Computed values

orthorhombic Ti₂Rh (#63), (001) facet, film 6.5 angstroms in thickness by r2SCAN → electron work function 4.37 eV
cubic LaAgInGa (#216), (110) facet, film 10.0 angstroms in thickness by PBEsol → electron work function 3.69 eV
triclinic Ag₇Cu₂ (#2), (100) facet, film 9.6 angstroms in thickness by PBEsol (remark: doubtful: a label or description may not fit the structure that was computed) → electron work function 4.23 eV
tetragonal CoTi₂Ge₂ (#127), (100) facet, film 6.1 angstroms in thickness by r2SCAN → electron work function 4.16 eV
trigonal Ba₂TiMnSe₆ (#164), (101̄0) facet, film 18.0 angstroms in thickness by LDA (remark: not the ground state; doubtful) → electron work function 4.06 eV
monoclinic ordered Ta₀.₅Nb₀.₅Ge₂ (#12), (110) facet, film 9.4 angstroms in thickness by PBEsol → electron work function 4.78 eV
orthorhombic KScRu₂O₆ (#44), (100) facet, film 11.3 angstroms in thickness by PBEsol (remark: doubtful: this method may have relaxed the cell to another structure than the given one) → electron work function 4.25 eV
SrZn2Sn2 (P21/m), (100) surface, 14.0 Å film by HSE06 → electron work function 3.66 eV
Pt2Ni3 (I4/mmm), (110) surface, 7.6 Å film by HSE06 (remark: doubtful: the cells may be in different spin or electronic states, so their differences needn't come from the stated change) → electron work function 4.77 eV
orthorhombic nickel bismuthide (NiBi) (#63), (100) facet, film 9.2 angstroms in thickness by r2SCAN → electron work function 4.42 eV
hexagonal La₃Rh₂In₃ (#189), (101̄0) facet, film 19.8 angstroms in thickness by HSE06 → electron work function 2.54 eV
Hf₃MoRu₂, (110)-oriented film, ~11 Å thick, outermost Ru replaced by Co by HSE06 → electron work function 4.16 eV